crystal; case; theory; remark; result
gaseous SiHFBr2⁻; doublet, anion of: dibromofluorosilane; ωB97X-D3(BJ); -; "Hirshfeld spin population on the F atom 0.03; Hirshfeld spin population on each Br atom 0.19"
free-standing Hf₀.₅Zr₀.₅O₂ slab (parent phase: monoclinic P21/c, orientation: (010), cation layers: 6); alternating Hf and Zr planes, -3% biaxial strain, clean surfaces; HSE06 on r²SCAN+rVV10 geometries; "not checked against measurements; the k-mesh can miss a band edge"; "electron affinity (from the bulk band edge, face with the higher vacuum level) 3.62 eV; electron affinity (from the bulk band edge, face with the lower vacuum level) 3.58 eV"
Y-doped wurtzite GaN with Y on 33.3% of cation sites; (0001) film, εxx = εyy = +1%, single SQS cell (Ga₃₂Y₁₆N₄₈); r²SCAN+rVV10; not checked against measurements; "static permittivity perpendicular to c (at fixed strain) 11.84; static permittivity along c (at fixed strain) 15.82"
otherwise hydrogen-terminated Si(001) 2x1 surface; reaction SiH4(g) → SiH3* + H* (dissociative adsorption) at the two atoms of one dimer (bare Si and bare Si), A = 2.36 nm² per surface cell; transition-state theory on HSE06-D3(BJ)//r²SCAN+rVV10 with a ωB97M-V cluster correction; r2SCAN+rVV10 missed its lab check on barriers; "log10 of the rate of crossing the barrier in s⁻¹ (from the gas at 1 Torr, per free site, 400 °C) 2.6; log10 of the rate of crossing the barrier in s⁻¹ (from the gas at 1 Torr, per free site, 600 °C) 2.7; log10 of the rate of crossing the barrier in s⁻¹ (from the gas at 1 Torr, per free site, 800 °C) 2.8; log10 of the rate of crossing the barrier in s⁻¹ (from the gas at 1 Torr, per free site, 1000 °C) 2.9; log10 of the rate constant of crossing the barrier in s⁻¹ (from the adsorbed state, 400 °C) 9.5; log10 of the rate constant of crossing the barrier in s⁻¹ (from the adsorbed state, 600 °C) 10.1"
phosphorus substituting for aluminum at the Σ3 (112)[11̄0] symmetric tilt grain boundary in L1_2 Al₃Sc; 1 solute atom per 1.64 nm²; RPBE; "not checked against measurements; the cut leaves faces that lie above the crystal's plain ones"; Rice-Wang change in the work of separation per solute atom (negative if embrittling) (solute left where the cleavage finds it) -0.48 eV
Ruddlesden-Popper Sr2TiO4; (001) film clamped to the lattice of SrVO3, space group I4/mmm; DFT (PBEsol); not checked against measurements; "lowest zone-center optical phonon (28-atom cell, no LO-TO splitting) 74 cm-1; highest zone-center optical phonon (28-atom cell, no LO-TO splitting) 866 cm-1"
a-InZnO (In:Zn = 1:2); "O atom (bonded to 2 In and 2 Zn; 3.07 Å from the defect) at an O vacancy holding one H (charge -1; as H on metal; the missing O was bonded to 2 In and 2 Zn; nearest metals Zn at 1.9 Å, Zn at 2.0 Å, In at 2.2 Å, In at 2.4 Å and Zn at 3.3 Å)"; LAK on r²SCAN geometries; "such values missed their lab check; a learned potential made the glass; it may ionize in a larger cell; metals trap two of the electrons, and in HSE06 such forms are almost never as stable as charge +1"; quadrupole coupling C_Q of ¹⁷O 1.73 MHz
gaseous RuO2Br; name: bromodioxoruthenium; binary-encounter-Bethe (BEB) theory on Hartree-Fock orbitals with an ωB97M-V threshold; "not checked against measurements; Hartree-Fock's electronic state may differ from DFT's"; "peak total electron-impact ionization cross section 10.0 Å²; electron energy at the peak of the ionization cross section 83 eV"
O vacancy near the (11̄00)-oriented 4H-SiC/SiO₂ interface; distance to interface 2 = 3.2 Å, in a-SiO₂, Si coordination number 2; TASK; "one site in one model; one charge is only metastable; the same calculation in HSE06 missed its lab check"; transition level above valence band of 4H-SiC (+1/0) -1.01 eV
unsaturated Si bond with three Si back-bonds near the SiO₂/Si₀.₇₅Ge₀.₂₅(001) interface, Si₀.₇₅Ge₀.₂₅ being strained to Si; 0.8 Å into the Si0.75Ge0.25 from interface 2, total charge +1, reaction: Si-H + H in a bond of the channel → bare Si + H2; r²SCAN + harmonic transition-state theory; "one path at one site in one model; only H's modes are counted; no tunnelling; the same calculation in HSE06 missed its lab check"; "kinetic isotope effect on the reverse rate, hydrogen over deuterium (at 125 °C) 2.2; kinetic isotope effect on the reverse rate, hydrogen over deuterium (at 400 °C) 2.0"
InGaZnO₄ (amorphous, quench rate = 270 K/ps); "Ga atom (bonded to 4 O; 3.75 Å from the defect) at an O vacancy (charge +2; the missing O was bonded to 3 In and 1 Ga; nearest metals In at 2.0 Å, In at 2.2 Å, Ga at 2.8 Å, In at 2.8 Å and In at 3.5 Å)"; DFT (r2SCAN); "such values missed their lab check; a learned potential made the glass; the structure isn't a minimum in HSE06; includes a lasting rearrangement of the glass"; "quadrupole coupling C_Q of ⁷¹Ga -8.8 MHz; field-gradient asymmetry η 0.68"
gas-phase reaction AlMe2Cl + HF → AlMeFCl + CH4; -; PBE0-D3(BJ); -; "magnitude of the transition state's imaginary frequency 508 cm-1; F-H distance in the transition state (breaking bond) 1.046 Å; Al-C distance in the transition state (breaking bond) 2.049 Å; C-H distance in the transition state (forming bond) 1.609 Å; Al-F distance in the transition state (forming bond) 1.939 Å"